Formula	Space group	Functional	Result
Na6ZnTe4	P63mc	r²SCAN+rVV10	principal EFG component Vzz at the Zn site 0.11 ×10²¹ V/m²; η of the EFG at Zn 0.00; modulus of the zinc nuclear quadrupole coupling e²Qq/h 0.323 MHz; highest nuclear quadrupole resonance frequency of zinc 0.097 MHz
Ta2VMn	P4/mmm	r²SCAN	B0 179 GPa
MnPd7Au4	P-1	r²SCAN	average Bader charge of Mn 1.01 e; average Bader charge of Pd -0.06 e; average Bader charge of Au -0.14 e
Ti3Fe2Sn3	P-62m	r²SCAN	average Bader charge of Ti 1.18 e; average Bader charge of Fe -0.87 e; average Bader charge of Sn -0.60 e
BeSb2F12	P1	r²SCAN+rVV10	hole DOS effective mass 19 m_0; effective density of states at the valence band edge at 300 K 2e+21 cm⁻³; E(VB) − E(VB−1) 0.03 eV
HgAlCl4	P-1	r²SCAN+rVV10	m*h,a 2.3 m_0; hole effective mass along a direction 19° from [111] 7.7 m_0; hole effective mass along a direction 19° from [01−1] 16 m_0
TaAu3	P-6m2	r²SCAN	ωp 5.71 eV; root mean square (RMS) electron velocity on the Fermi surface 7.29 ×10⁵ m/s; resistivity–mean free path product (ρλ) 11.5 ×10⁻¹⁶ Ω m²; plasma frequency along the direction where it is lowest 4.81 eV; plasma frequency along the direction where it is highest 6.11 eV; ρ × λ (best axis) 10.5 ×10⁻¹⁶ Ω m²
RbPtIrO6	P312	r²SCAN	occupation n_2p per O atom 4.8; O 2p-band center vs. VBM (occupied states) -3.79 eV
AgTiF6	P-1	r²SCAN	formation energy from the elements -2.77 eV atom⁻¹
Mg2InGa4	P1	r²SCAN	⟨V_Bader⟩(Mg) 7.7 Å^3; ⟨V_Bader⟩(In) 28.4 Å^3; ⟨V_Bader⟩(Ga) 24.3 Å^3
Mn7SnN2	P4/mmm	r²SCAN	average Bader charge of Mn 0.57 e; average Bader charge of Sn -0.72 e; average Bader charge of N -1.65 e
La2PdPt	P21/m	r²SCAN	average Bader charge of La 1.45 e; average Bader charge of Pd -1.26 e; average Bader charge of Pt -1.64 e
YMnPt6	P4/mmm	r²SCAN	interband contribution to ε2 at 3 eV 20; interband contribution to ε2 at 5 eV 8.2
MnCo3Sb12	R-3	r²SCAN	total magnetic moment per atom 0.13 Bohr magnetons per atom
C6H8Cl3NO	P21/c	r²SCAN+rVV10	modulus of the nitrogen nuclear quadrupole coupling e²Qq/h 1.65 MHz; highest nuclear quadrupole resonance frequency of nitrogen 1.46 MHz
Sc8As3PS3	R-3m	r²SCAN	absorptive part ε2 of the interband dielectric function averaged from 800 to 2500 nm 17
CaLaPtAu	F-43m	r²SCAN	distance between the nearest calcium and gold atoms 3.14 Å; distance between the nearest calcium and platinum atoms 3.14 Å; distance between the nearest lanthanum and platinum atoms 3.14 Å
CsGdO2	P63/mmc	r²SCAN	cell volume per atom 19.1 A^3/atom
ScRuGe	P-62m	r²SCAN	principal EFG component Vzz at the Sc site -1.35 ×10²¹ V/m²; η of the EFG at Sc 0.47; modulus of the scandium nuclear quadrupole coupling e²Qq/h 7.17 MHz; highest nuclear quadrupole resonance frequency of scandium 1.50 MHz; principal EFG component Vzz at the Ru site 8.04 ×10²¹ V/m²; η of the EFG at Ru 0.34
Hf3Au5	P4/mmm	r²SCAN	⟨V_Bader⟩(Hf) 13.5 Å^3; ⟨V_Bader⟩(Au) 21.7 Å^3
Ba2Mg4Sn3Sb	P-4m2	r²SCAN	CIE 1976 lightness 75; a* (CIELAB colour) -3; color parameter b* -5; chroma C* 6
KNaGa2Br8	R-3	r²SCAN + SOC	valence-band spin splitting 0.00 meV; valence-band spin-splitting constant 0.00 eV Å; spin-splitting energy ΔE (CB) 0.00 meV; conduction-band spin-splitting coefficient α 0.00 eV Å
CaNi2Sn	P63/mmc	r²SCAN	modulus of the nickel nuclear quadrupole coupling e²Qq/h 11.5 MHz; highest nuclear quadrupole resonance frequency of nickel 5.75 MHz; principal EFG component Vzz at the Sn site 23.3 ×10²¹ V/m²; η of the EFG at Sn 0.00
BaSrAmSbO6	P-1	r²SCAN	distance between the nearest antimony and oxygen atoms 1.99 Å; distance between the nearest americium and oxygen atoms 2.29 Å; distance between the nearest strontium and oxygen atoms 2.59 Å; distance between the nearest barium and oxygen atoms 2.70 Å